First-principles data

Ba(IO3)2 (space group Pbcn, no. 60) by r²SCAN+rVV10 → ρ 5.50 g cm⁻³, energy relative to competing phases 12 meV atom⁻¹, E_coh 3.65 eV per atom [experimental value: Ba(IO3)2 (C2/c): density 5.23 g/cm³ (293 K)]